PBEsol run on VPtGa [F-43m] finished: shear modulus (VRH average) = 59.26 GPa, Young's modulus (Voigt–Reuss–Hill average) = 159.8 GPa, elastic stiffness constant C11 = 228.9 GPa, elastic stiffness constant C12 = 149.7 GPa, elastic stiffness constant C44 = 77.70 GPa
SevenNet-0 (machine-learned potential) run on LaIrCo2 [C2/m] finished: shear modulus (VRH average) = 24.88 GPa, Young's modulus (Voigt–Reuss–Hill average) = 69.27 GPa, elastic stiffness constant C11 = 190.7 GPa, elastic stiffness constant C12 = 125.8 GPa, elastic stiffness constant C13 = 60.90 GPa, elastic stiffness constant C33 = 131.5 GPa
vdW-DF2 run on Cd2AgZn [P4mm], in the Au2AgZn lattice finished: near-Fermi-level density of states (DOS, window half-width ≈ 0.2 eV) = 0.330 states/eV per atom
HSE06 run on TiPtSi [F-43m] finished: calculated band gap = 1.7 eV